First-principles data

Within r2SCAN, Al4PtCo2 (space group R3m) (R3m chemical order, 75% hetero-pairs) is found to have a volume per atom of 13.5 Å³/atom.
Within optB88-vdW, Ta7Mo (space group R-3m) is found to have an electronic density of states near the Fermi level (within about 0.2 eV) of 1.153 states/eV per atom.
Within PBEsol, NiPtSr2O6 (space group R-3) is found to have an electronic density of states near the Fermi level (within about 0.2 eV) of 0.608 states/eV per atom.
Within HISS, Al2CuCoIr2Ti2 (space group P-4m2) (all spins aligned parallel) is found to have an electronic density of states near the Fermi level (within about 0.4 eV) of 0.369 states/eV per atom, a spin polarisation near the Fermi level of 31.32 % and a largest on-site spin moment of 1.725 μ_B.
Within r2SCAN-L, Sc2Y2O (space group P4/mmm) (6 GPa) is found to have a calculated energy band gap of 0.00 eV.
Within rev-vdW-DF2, BiNS2F6 (space group Cmmm) is found to have a calculated smallest direct gap of 1.436 eV.
RuSrTeO6 (space group P312) (under biaxial strain of -2.25% in the (0001) plane) was studied in SCAN, where its largest on-site spin moment equals 1.490 μ_B.
Within SCAN+rVV10, HgLi2SiSe4 (space group Ama2) (remark: doubtful: it includes the strain energy of another functional's geometry) is found to have a relative energy E_rel (reference: I-42m ordering) of 6.135 meV/atom.
Within HSE06, In2BAs3 (space group I4/mmm) (remark: doubtful) is found to have an electronic density of states near the Fermi level (within about 0.2 eV) of 0.394 states/eV per atom.
Within SevenNet-0 (machine-learned potential), Cu8Mo (space group I4/mmm) is found to have a ΔHf of 0.13 eV per atom.
AlAu7 (space group P-1) was studied in PET-MAD-S 1.6 (machine-learned potential) (remark: doubtful), where its ΔHf equals -0.09 eV per atom.
Ag2Mn2AsS6 (space group C2/m) (alternating spin-up and spin-down (100) planes) was studied in r2SCAN (remark: doubtful: it includes the strain energy of another functional's geometry), where its total energy relative to the ferromagnetically initialized calculation equals -46.63 meV per Mn atom.
Within WC, Sc6Mg2O (space group Fm-3m) (1.5 GPa) is found to have an electronic density of states near the Fermi level (within about 0.2 eV) of 1.083 states/eV per atom.
Within SevenNet-l3i5 (machine-learned potential), Pt2PdNi3 (space group P3m1) is found to have a volume per atom of 13.9 Å³/atom.
Within MACE-MPA-0 (machine-learned potential), Co8WTiTa2 (space group P-4m2) (8 GPa) is found to have a volume per atom of 12.1 Å³/atom.
Ru2BaSb2 (space group I4/mmm) was studied in PBEsol, where its volume per atom equals 23.4 Å³/atom.
Within PBEsol, CoV3 (space group Pm-3n) is found to have an electronic density of states near the Fermi level (within about 0.2 eV) of 0.769 states/eV per atom.
Ga4ZnMn5 (space group P4/mmm) (under biaxial strain of +1.6% in the (001) plane) was studied in SOGGA11, where its electronic density of states near the Fermi level (within about 0.2 eV) equals 0.556 states/eV per atom, its spin polarisation near the Fermi level equals -28.74 % and its largest on-site spin moment equals 2.429 μ_B.
CuPdTi4 (space group P4/mmm) was studied in PET-OMat-S (machine-learned potential), where its volume per atom equals 15.8 Å³/atom.
NaTaI6 (space group C2/m) (+2% biaxial strain in the (010) plane) was studied in r2SCAN+D3(BJ), where its elastic strain energy equals 2.863 meV/atom and its average of the two in-plane principal stresses (tension taken as positive) equals 0.555 GPa.
Within rev-vdW-DF2, Zr2HfS3Te3 (space group Cm) (under biaxial strain of -1.2% in the (001) plane) is found to have an electronic density of states near the Fermi level (within about 0.2 eV) of 0.187 states/eV per atom, an elastic strain energy of 2.638 meV/atom and an average of the two in-plane principal stresses (tension taken as positive) of -1.357 GPa.
Within SevenNet-0 (machine-learned potential), ordered Zn0.8Hg0.2O (space group C2/m) is found to have a volume per atom of 11.8 Å³/atom.
Ga2YAg3Se6 (space group I-4) was studied in r2SCAN, where its calculated smallest direct gap equals 1.369 eV.
C14H24N2NiO15P4 (space group C2/c) (1 GPa) was studied in r2SCAN+rVV10, where its min. optical phonon freq. at Γ (imag. as negative) equals 49.28 cm^-1.
Al2PtW4Nb (space group Pm) was studied in PET-OMAD-S (machine-learned potential), where its min. optical phonon freq. at Γ (imag. as negative) equals 72.60 cm^-1.
Within WC, AlIr6Zr (space group P4/mmm) (+1% strain applied along the [001] axis) is found to have an electronic density of states near the Fermi level (within about 0.2 eV) of 0.874 states/eV per atom.
InAlS2 (space group I-42d) was studied in OFR2, where its calculated energy band gap equals 1.60 eV.
Pd5Co (space group P-6m2) was studied in r2SCAN+rVV10, where its net spin moment equals 0.66 μB/atom.
Within r2SCAN, Hg3PbSe3Te (space group Pmm2) is found to have an electron band mass of 0.22 m0.
Ni3As2Te2 (space group C2/m) was studied in PET-OMat-S (machine-learned potential), where its volume per atom equals 17.9 Å³/atom.
Within BLYP, Ru3HfC (space group Pm-3m) (under biaxial strain of +1.6% in the (110) plane) is found to have an electronic density of states near the Fermi level (within about 0.2 eV) of 0.317 states/eV per atom.
Within r2SCAN, CuMo4GeC2 (space group P-6m2) is found to have an electronic density of states near the Fermi level (within about 0.2 eV) of 0.556 states/eV per atom, a Voigt–Reuss–Hill shear modulus of 87.17 GPa, a VRH Young's modulus of 230.7 GPa, a C11 of 343.3 GPa, a C12 of 137.2 GPa and a C13 of 179.8 GPa.